r2SCAN+D3(BJ) predicts that a 2D sheet of Bi1 Sb2 Sc1 Se6 [Cm, #8] (2L) has a hole effective mass m_h* harmonically averaged over directions of 0.940 m_e.